Computed values

crystal & case & theory & remark & result \\
\hline
MeOH adsorbed on amorphous Al2O3 with 7.2 F per nm² & coverage 0.90 × 10¹⁴ cm⁻², molecular state & r2SCAN+rVV10 & one small patch, and a learned potential made the glass; the surface is metastable, as it has a lower form & Bader charge on the adsorbate (net, positive for electron loss) 0.03 e; VL shift upon adsorption -0.97 eV \\
acetylacetone (enol) adsorbed on amorphous SiO2 with 2.1 OSiMe3 and 2.1 OH per nm² & coverage 0.69 × 10¹⁴ cm⁻², molecular state & r2SCAN+rVV10 & one small patch, and a learned potential made the glass; the surface is metastable, as it has a lower form; at best metastable, as a reacted form is lower in r2SCAN+rVV10 & Bader charge on the adsorbate (net, positive for electron loss) 0.04 e; VL shift upon adsorption -0.45 eV \\
PH$_{3}$ adsorbed on hydroxylated monoclinic ZrO$_{2}$($\bar{1}$11) with 4.5 × 10¹⁴ bridging OH per cm² & coverage 0.75 × 10¹⁴ cm⁻², molecular state & r2SCAN+rVV10 & - & Bader charge on the adsorbate (net, positive for electron loss) 0.05 e; VL shift upon adsorption -0.27 eV \\
CH$_{2}$CH(C)O adsorbed on the Mo (321) facet & - & rev-vdW-DF2 & - & Bader charge on the adsorbate (net) -1.90 e; adsorption-induced work function change at a coverage of one adsorbate per 1.11 nm² -0.10 eV; ω$_{max}$ of the adsorbate (harmonic) 2999 1/cm \\
GaMe3 adsorbed on Si(100)-(2×1), with one H on each dimer atom & coverage 0.85 per nm², intact & r2SCAN+rVV10 & at best metastable, as a reacted form is lower in r2SCAN+rVV10 & Bader charge on the adsorbate (net, positive for electron loss) -0.05 e; VL shift upon adsorption 0.14 eV \\
ZnEt2/Cu(111) adsorption system with no coadsorbates & coverage 0.67 × 10¹⁴ cm⁻², molecular state & r2SCAN+rVV10 & at best metastable, as a reacted form is lower in r2SCAN+rVV10 & Bader charge on the adsorbate (net, positive for electron loss) -0.03 e; change in work function on adsorption (ΔΦ) -0.40 eV \\
(CH3)2NNH2 adsorbed on Rh(111) already carrying 7.9 NH adsorbates per square nanometre & surface cell area 1.01 nm² & rev-vdW-DF2 & - & Bader charge on the adsorbate (net) 0.01 e; ΔΦ$_{ads}$ -0.13 eV; ω$_{max}$ of the adsorbate (harmonic) 3268 1/cm \\
1,3-dimethylimidazol-2-ylidene adsorbed on amorphous Si3N4 with 4.3 NH2 and 4.3 NH per nm² & coverage 0.86 × 10¹⁴ cm⁻², molecular state & r2SCAN+rVV10 & one small patch, and a learned potential made the glass; the surface is metastable, as it has a lower form & Bader charge on the adsorbate (net, positive for electron loss) 0.04 e; VL shift upon adsorption -0.29 eV \\
3-hexyne adsorbed on hydroxylated anatase TiO2(001), with 4.7 terminal OH per nm² & coverage 0.78 × 10¹⁴ cm⁻², molecular state & r2SCAN+rVV10 & the real surface's reconstruction is left out & Bader charge on the adsorbate (net, positive for electron loss) 0.06 e; VL shift upon adsorption -0.28 eV \\
HNEt2 adsorbed on fluorinated monoclinic HfO2(-111), with 18.3 F per nm² & coverage 0.76 × 10¹⁴ cm⁻², molecular state & r2SCAN+rVV10 & the surface is metastable, as it has a lower form; a bond of the surface opens & Bader charge on the adsorbate (net, positive for electron loss) 0.17 e; VL shift upon adsorption -0.73 eV \\
atomic H adsorbed on Si-terminated tetragonal MoSi2(112) precovered with 9.7 H per nm² & periodic surface cell of 1.24 square nanometres & rev-vdW-DF2 & the surface itself rearranges & Bader charge on the adsorbate (net) -0.62 e; ΔΦ$_{ads}$ -0.15 eV; ω$_{max}$ of the adsorbate (harmonic) 1782 1/cm \\
H2 adsorbed on Ni/Si-terminated NiSi(111) precovered with 5.2 H per nm² & 1.16 nm² cell & rev-vdW-DF2 & the search may have missed a lower arrangement of the layer & Bader charge on the adsorbate (net) 0.00 e; ΔΦ$_{ads}$ -0.21 eV; ω$_{max}$ of the adsorbate (harmonic) 3104 1/cm \\
CHCHCCCH on the Co/Si-terminated (100) surface of CoSi & - & rev-vdW-DF2 & - & Bader charge on the adsorbate (net) -2.36 e; adsorption-induced work function change at a coverage of one adsorbate per 1.17 nm² -0.31 eV; ω$_{max}$ of the adsorbate (harmonic) 3051 1/cm \\
atomic F/Ni(100), clean surface & surface concentration 1.04E14 cm-2 & r2SCAN+rVV10 & - & Bader charge on the adsorbate (net, positive for electron loss) -0.72 e; change in work function on adsorption (ΔΦ) 0.05 eV; size of the Hirshfeld-partitioned spin moment on the adsorbed species 0.09 Bohr magnetons \\
H$_{2}$ coadsorbed with acac on Ru(0001) (acac preadsorbed at 2.5 nm⁻²) & 1.59 nm² cell, acac: acetylacetonate & rev-vdW-DF2 & - & Bader charge on the adsorbate (net) -0.06 e; ΔΦ$_{ads}$ -0.13 eV; ω$_{max}$ of the adsorbate (harmonic) 2312 1/cm \\
atomic Cl adsorbed on Si-terminated C54-TiSi2(111) precovered with 4.4 CH3CH(CH3)O per nm² & 1.36 nm² cell & rev-vdW-DF2 & the surface itself rearranges; the layer has a lower arrangement that the search missed; the search may have missed a lower arrangement of the layer & Bader charge on the adsorbate (net) -0.74 e; ΔΦ$_{ads}$ 0.25 eV; ω$_{max}$ of the adsorbate (harmonic) 245 1/cm \\
W(CH$_{2}$) adsorbed on the Si-terminated (112) surface of tetragonal WSi$_{2}$ & - & rev-vdW-DF2 & - & Bader charge on the adsorbate (net) -0.65 e; adsorption-induced work function change at a coverage of one adsorbate per 1.24 nm² -0.21 eV; ω$_{max}$ of the adsorbate (harmonic) 3007 1/cm \\
Al(CH3CH(CH2)CH3)Cp adsorbed on Al/Ni-terminated NiAl(110) & - & rev-vdW-DF2 & - & Bader charge on the adsorbate (net) 0.41 e; adsorption-induced work function change at a coverage of one adsorbate per 1.64 nm² -0.32 eV; ω$_{max}$ of the adsorbate (harmonic) 3128 1/cm \\
adsorbed Ta(C$_{2}$H$_{5}$)(CH$_{3}$)$_{3}$Cl on Al-terminated Al$_{3}$Ta(110) & - & rev-vdW-DF2 & - & Bader charge on the adsorbate (net) -1.95 e; adsorption-induced work function change at a coverage of one adsorbate per 1.4 nm² -0.30 eV; ω$_{max}$ of the adsorbate (harmonic) 3008 1/cm \\
adsorbed SiClOH on Si-terminated Mo$_{3}$Si(110) & - & rev-vdW-DF2 & - & Bader charge on the adsorbate (net) -0.21 e; adsorption-induced work function change at a coverage of one adsorbate per 1.35 nm² 0.07 eV; ω$_{max}$ of the adsorbate (harmonic) 3579 1/cm \\
Ir(CH$_{2}$CCH$_{2}$)(CO)$_{3}$ adsorbed on the Ir (211) facet & - & rev-vdW-DF2 & some starts fell apart, so it may be short-lived & Bader charge on the adsorbate (net) -0.35 e; adsorption-induced work function change at a coverage of one adsorbate per 1.82 nm² -0.06 eV; ω$_{max}$ of the adsorbate (harmonic) 3098 1/cm \\
PH$_{3}$ + bare rutile SnO$_{2}$(110) system & coverage 0.78 × 10¹⁴ cm⁻², molecular state & r2SCAN+rVV10 & electrons probably enter the slab's conduction band, so it's sensitive to the cell and method; a lower structure may have been missed & Bader charge on the adsorbate (net, positive for electron loss) 1.58 e; VL shift upon adsorption -2.09 eV \\
SiH$_{4}$ adsorbed on AlN(10$\bar{1}$0) with one OH on each top Al and one H on each top N & coverage 1.08 × 10¹⁴ cm⁻², molecular state & r2SCAN+rVV10 & the surface is metastable, as it has a lower form & Bader charge on the adsorbate (net, positive for electron loss) 0.01 e; VL shift upon adsorption 0.03 eV \\
Ru(EtCp)2 adsorbed on Si0.5Ge0.5(100), with OH on each dimer's Si and H on its Ge, on alternate sides of the row & coverage 0.82 per nm², intact & r2SCAN+rVV10 & one random arrangement of the alloy & Bader charge on the adsorbate (net, positive for electron loss) 0.06 e; VL shift upon adsorption -0.40 eV \\